Compound; Space group; Case; Method; E_vac − E_VBM [eV]
K2PtC2; P-3m1; (10-10) surface; r2SCAN+rVV10; 1.99
Ca2InPN4; I-4; (310) surface; r2SCAN; 2.78